DFT results

a free-standing (011) film of 7 cation layers cut from polar orthorhombic (Pca21) Hf0.5Zr0.5O2, polar axis c, Hf and Zr in alternate planes, bare
functional: r²SCAN+rVV10
remark: not checked against measurements; includes the effect of the field from its faces' net charge; it may have no barrier to the lower form; only metastable
excess stress per face along the cell's 5.25 Å edge (positive if tensile): -1.20 N/m
excess stress per face perpendicular to the cell's 5.25 Å edge (positive if tensile): 2.74 N/m
magnitude of the shear excess stress per face along the cell's 5.25 Å edge: 1.65 N/m